- amorphous SiO2 with 4.1 OH/nm², reaction [CHO2]* + HfCp(NMe2)3 → NMe2* + [CHO2]Hf(C5H5)(NMe2)2 (HfCp(NMe2)3 = (cyclopentadienyl)tris(dimethylamido)hafnium) at a full inhibitor layer of HCOOH (bound by HCOOH + OH* → CHO2* + H2O; 4.1 per nm²), less one molecule per cell,, A = 1.45 nm², P = 10 Pa: transition-state theory on optB88-vdW//r2SCAN+rVV10 (remark: not checked against measurements; from a constrained structure, not a true saddle; one patch of a glass that a learned potential made; the separated products may be too high; the slab has a lower form; with estimated vibrations) log10 of the net rate per site in s⁻¹, ignoring competing reactions (150 °C) -1.2, log10 of the net rate per site in s⁻¹, ignoring competing reactions (250 °C) -1.9, log10 of the net rate per site in s⁻¹, ignoring competing reactions (350 °C) -2.4
- bare (0001) face of ruthenium, reaction Hf(OtBu)4 → Hf(OtBu)3* + OtBu* (Hf(OtBu)4 = tetrakis(tert-butoxo)hafnium) at a full inhibitor layer of pyridine (bound by pyridine → pyridine*; 2.5 per nm²), less one molecule per cell,, A = 1.57 nm², P = 10 Pa: transition-state theory on r2SCAN+rVV10 (remark: not checked against measurements; from a constrained structure, not a true saddle; the product can fall back, so it assumes a further step that takes 1 s; with estimated vibrations) log10 of the net rate per site in s⁻¹, ignoring competing reactions (150 °C) -5.8, log10 of the net rate per site in s⁻¹, ignoring competing reactions (250 °C) -8.1, log10 of the net rate per site in s⁻¹, ignoring competing reactions (350 °C) -9.6